* In$_2$Ba$_3$O$_5$Cl$_2$ (I4/mmm): DFT (r2SCAN) number of electrons in occupied 5p states per Ba atom 5.9, band center ε_5p − E$_{VBM}$ of occupied Ba states -11.18 eV, number of electrons in occupied 5s states per In atom 0.6, band center ε_5s − E$_{VBM}$ of occupied In states -5.12 eV, number of electrons in occupied 5p states per In atom 0.8, band center ε_5p − E$_{VBM}$ of occupied In states -3.03 eV
* HgS (P63/m): r2SCAN+rVV10 number of electrons in occupied 5d states per Hg atom 9.9, band center ε_5d − E$_{VBM}$ of occupied Hg states -6.78 eV, number of electrons in occupied 3p states per S atom 5.0, band center ε_3p − E$_{VBM}$ of occupied S states -2.86 eV
* Au$_2$Pd$_3$Sc$_2$ (C2/m): DFT (r2SCAN) number of electrons in occupied 3d states per Sc atom 1.8, centre of gravity of the occupied Sc 3d states with respect to the Fermi energy -2.52 eV, number of electrons in occupied 4d states per Pd atom 9.4, centre of gravity of the occupied Pd 4d states with respect to the Fermi energy -2.89 eV, number of electrons in occupied 5d states per Au atom 9.6, centre of gravity of the occupied Au 5d states with respect to the Fermi energy -4.73 eV
* YNH$_3$Br$_3$ (P$\bar{1}$): r2SCAN+rVV10 number of electrons in occupied 4p states per Br atom 5.4, band center ε_4p − E$_{VBM}$ of occupied Br states -1.22 eV
* AcAlTeO6 (P-31c): DFT (r2SCAN) number of electrons in occupied 3p states per Al atom 0.6, band center ε_3p − E$_{VBM}$ of occupied Al states -3.24 eV, number of electrons in occupied 6d states per Ac atom 0.9, band center ε_6d − E$_{VBM}$ of occupied Ac states -2.42 eV, number of electrons in occupied 5f states per Ac atom 0.4, band center ε_5f − E$_{VBM}$ of occupied Ac states -1.81 eV
* Bi$_2$Au (Fm$\bar{3}$m): r2SCAN+rVV10 number of electrons in occupied 5d states per Au atom 9.6, centre of gravity of the occupied Au 5d states with respect to the Fermi energy -5.09 eV, number of electrons in occupied 6s states per Bi atom 2.0, centre of gravity of the occupied Bi 6s states with respect to the Fermi energy -11.06 eV, number of electrons in occupied 6p states per Bi atom 3.2, centre of gravity of the occupied Bi 6p states with respect to the Fermi energy -3.32 eV
* Rb2IF (P4/nmm): r2SCAN+rVV10 number of electrons in occupied 4p states per Rb atom 6.0, band center ε_4p − E$_{VBM}$ of occupied Rb states -8.72 eV, number of electrons in occupied 5p states per I atom 5.7, band center ε_5p − E$_{VBM}$ of occupied I states -0.29 eV, number of electrons in occupied 2p states per F atom 5.9, band center ε_2p − E$_{VBM}$ of occupied F states -1.24 eV
* AlGaV (Cmmm): DFT (r2SCAN) number of electrons in occupied 3d states per V atom 4.0, centre of gravity of the occupied V 3d states with respect to the Fermi energy -1.59 eV, number of electrons in occupied 4s states per Ga atom 1.1, centre of gravity of the occupied Ga 4s states with respect to the Fermi energy -6.72 eV, number of electrons in occupied 4p states per Ga atom 2.3, centre of gravity of the occupied Ga 4p states with respect to the Fermi energy -3.38 eV
* C7H15BF3N3O3S (P-1): r2SCAN+rVV10 number of electrons in occupied 2p states per O atom 4.8, band center ε_2p − E$_{VBM}$ of occupied O states -2.56 eV, number of electrons in occupied 2p states per N atom 3.4, band center ε_2p − E$_{VBM}$ of occupied N states -5.54 eV, number of electrons in occupied 3p states per S atom 1.4, band center ε_3p − E$_{VBM}$ of occupied S states -5.81 eV
* InIr$_4$La$_2$As$_3$ (P$\bar{4}$m2): DFT (r2SCAN) number of electrons in occupied 5s states per In atom 1.1, centre of gravity of the occupied In 5s states with respect to the Fermi energy -6.25 eV, number of electrons in occupied 5p states per In atom 1.9, number of electrons in occupied 4s states per As atom 1.5, centre of gravity of the occupied As 4s states with respect to the Fermi energy -12.22 eV, number of electrons in occupied 4p states per As atom 3.4
* Ca$_{10}$As$_6$O$_{27}$C (P1): DFT (r2SCAN) number of electrons in occupied 2p states per O atom 5.1, band center ε_2p − E$_{VBM}$ of occupied O states -2.30 eV
* AgRhCa$_6$Sr$_2$ (Fm$\bar{3}$m): DFT (r2SCAN) number of electrons in occupied 4d states per Rh atom 9.2, centre of gravity of the occupied Rh 4d states with respect to the Fermi energy -2.05 eV, number of electrons in occupied 4d states per Ag atom 9.9, centre of gravity of the occupied Ag 4d states with respect to the Fermi energy -5.25 eV